Calculations on the gas-phase dissociative electron attachment e⁻ + SO2I2 → SOI2⁻ + O with PBE0-D3(BJ)//ωB97X-D3(BJ) (remark: not checked against measurements) yield a thermochemical threshold energy at 0 K of 1.06 eV. With DFT-r2SCAN, we obtain for an In atom (bonded to 5 O; 3.60 Å from the defect) at interstitial H (charge -1; as a hydroxyl; nearest metals In at 2.7 Å, In at 2.8 Å, In at 2.9 Å, In at 3.0 Å and In at 3.1 Å) in amorphous In₂O₃ (remark: not checked against measurements; a learned potential made the glass; it may ionize in a larger cell; metals trap two of the electrons, and in HSE06 such forms are almost never as stable as charge +1; without the cell's charged background, about 0.2 eV higher per unit of positive charge; with the core hole its sign may differ) an initial-state In 1s binding-energy shift (relative to its element's mean in the defect-free film) of -0.02 eV and an initial-state In 1s binding-energy shift (relative to the same atom without the defect) of -0.01 eV.